Within r2SCAN meta-GGA, Sc<sub>2</sub>Mg<sub>2</sub>Zr in I4/mmm, No. 139 is found to have an enthalpy of formation of -0.04 eV atom⁻¹.